Simulation summary

LAK on r²SCAN geometries predicts that an O atom (bonded to 1 Ga and 2 Zn; to 1 In, 1 Ga and 2 Zn without the defect; 3.34 Å from the defect) at an O vacancy holding one H (charge +1; as H on metal; the missing O was bonded to 2 Ga and 1 Zn; nearest metals Zn at 2.2 Å, Ga at 2.2 Å, Ga at 2.4 Å, Zn at 2.8 Å and Ga at 3.2 Å) in amorphous InGaZnO<sub>4</sub> (remark: such values missed their lab check; a learned potential made the glass) has a quadrupole coupling C_Q of ¹⁷O of 5.01 MHz.